Calculated properties

Compound	Space group	Method	Remark	Result
Na5Fe4O8	P1	r2SCAN+rVV10	-	largest atomic moment 3.53 μB; magnetisation 0.05 T; lead of parallel spins over the best other order -252.3 meV per magnetic atom
MoSi₂O₅(AsO₄)	#7	r2SCAN+U	the magnetic order is undecided	largest atomic moment 0.42 μB; magnetisation 0.00 T; lead of parallel spins over the best other order -1 meV per magnetic atom
GdPaPt2	Pmmn	DFT-r2SCAN	-	largest atomic moment 7.07 μB; magnetisation 0.00 T; size of the spin polarisation at Fermi level 0.0 %
SrAuN	#12	DFT-r2SCAN	-	largest atomic moment 0.28 μB; magnetisation 0.00 T; size of the spin polarisation at Fermi level 0.0 %; lead of parallel spins over the best other order -46 meV per magnetic atom
MnNbO₄	#119	DFT-r2SCAN	the magnetic order is undecided	largest atomic moment 3.40 μB; magnetisation 0.64 T; size of the spin polarisation at Fermi level 100 %; lead of parallel spins over the best other order 1 meV per magnetic atom
CoTiAs₂O₆	#14	r2SCAN+U	-	largest atomic moment 2.65 μB; magnetisation 0.00 T; lead of parallel spins over the best other order -1 meV per magnetic atom
SrCuCrF₇	#74	DFT-r2SCAN	-	largest atomic moment 2.39 μB; magnetisation 0.00 T; lead of parallel spins over the best other order -22 meV per magnetic atom
LiNiF3	R3c	r2SCAN+U	-	largest atomic moment 1.74 μB; magnetisation 0.00 T; lead of parallel spins over the best other order -20 meV per magnetic atom
HgAlCrF5	C2/c	r2SCAN+U	-	largest atomic moment 3.00 μB; magnetisation 0.00 T; lead of parallel spins over the best other order -10.9 meV per magnetic atom
CsNbBr3	P63/mmc	DFT-HSE06	-	largest atomic moment 1.74 μB; magnetisation 0.00 T
Na₂Hg₃F₁₂	#12	DFT-r2SCAN	-	largest atomic moment 0.33 μB; magnetisation 0.00 T; lead of parallel spins over the best other order -2 meV per magnetic atom
Ag₂TcI₆	#148	HSE06+D3	-	largest atomic moment 2.37 μB; magnetisation 0.00 T
Mn₂FeAsO₆	#146	r2SCAN+U	-	largest atomic moment 4.15 μB; magnetisation 0.55 T; lead of parallel spins over the best other order -96 meV per magnetic atom
LiMnCrCl6	P312	DFT-r2SCAN	-	largest atomic moment 4.42 μB; magnetisation 0.00 T; lead of parallel spins over the best other order -5 meV per magnetic atom
K3Ti2F9	Cm	r2SCAN+U	-	largest atomic moment 0.67 μB; magnetisation 0.00 T; lead of parallel spins over the best other order -10 meV per magnetic atom
Li₂AgO₂	#12	DFT-HSE06	-	largest atomic moment 0.45 μB; magnetisation 0.00 T; lead of parallel spins over the best other order -8 meV per magnetic atom
Mn₂F₅	#12	r2SCAN+U	-	largest atomic moment 4.12 μB; magnetisation 0.00 T; lead of parallel spins over the best other order -3 meV per magnetic atom
ThMn₂Be₂	#139	DFT-r2SCAN	-	largest atomic moment 3.57 μB; magnetisation 0.00 T; size of the spin polarisation at Fermi level 0.0 %; lead of parallel spins over the best other order -62 meV per magnetic atom
La2MnI	Fd-3m	DFT-PBE	-	largest atomic moment 3.08 μB; magnetisation 0.23 T; size of the spin polarisation at Fermi level 6 %; lead of parallel spins over the best other order 15 meV per magnetic atom
Na3GdO3	Pm-3m	DFT-r2SCAN	the magnetic order is undecided	largest atomic moment 6.87 μB; magnetisation 0.79 T; lead of parallel spins over the best other order 0.0 meV per magnetic atom
YMgCo₂Ni₂	#44	DFT-r2SCAN	-	largest atomic moment 1.64 μB; magnetisation 0.46 T; size of the spin polarisation at Fermi level 15 %; lead of parallel spins over the best other order 32 meV per magnetic atom
LiMnCrO₄	#26	r2SCAN+U	-	largest atomic moment 2.66 μB; magnetisation 0.00 T; lead of parallel spins over the best other order -9 meV per magnetic atom
LiCrO₃	#62	r2SCAN+U	-	largest atomic moment 1.29 μB; magnetisation 0.27 T; size of the spin polarisation at Fermi level 100 %; lead of parallel spins over the best other order 24 meV per magnetic atom
BeMnSiO₄	#7	r2SCAN+U	-	largest atomic moment 4.13 μB; magnetisation 0.00 T; lead of parallel spins over the best other order -7.3 meV per magnetic atom
YMn₂B₂	#139	DFT-r2SCAN	-	largest atomic moment 2.94 μB; magnetisation 0.00 T; size of the spin polarisation at Fermi level 0.0 %; lead of parallel spins over the best other order -69 meV per magnetic atom
Tl₂WBr₆	#87	r2SCAN+rVV10	-	largest atomic moment 1.27 μB; magnetisation 0.00 T; lead of parallel spins over the best other order -8 meV per magnetic atom
LiMnSi2O6	Cmce	r2SCAN+U+rVV10	-	largest atomic moment 3.25 μB; magnetisation 0.00 T; lead of parallel spins over the best other order -3 meV per magnetic atom
KNa₃FeO₃	#36	DFT-r2SCAN	-	largest atomic moment 3.13 μB; magnetisation 0.00 T; lead of parallel spins over the best other order -22 meV per magnetic atom
NaNiZr₂F₁₁	#12	r2SCAN+U	-	largest atomic moment 1.77 μB; magnetisation 0.00 T; lead of parallel spins over the best other order -1 meV per magnetic atom
RbKTc₂Cl₆	#225	DFT-r2SCAN	-	largest atomic moment 3.56 μB; magnetisation 0.00 T; lead of parallel spins over the best other order -309 meV per magnetic atom
Sc₂Cu	#139	DFT-PBE	-	largest atomic moment 0.10 μB; magnetisation 0.07 T; size of the spin polarisation at Fermi level 23 %; lead of parallel spins over the best other order 1 meV per magnetic atom
Sr5Mn2Sn2Te3	I4/mmm	DFT-r2SCAN	-	largest atomic moment 4.25 μB; magnetisation 0.00 T; lead of parallel spins over the best other order -206.4 meV per magnetic atom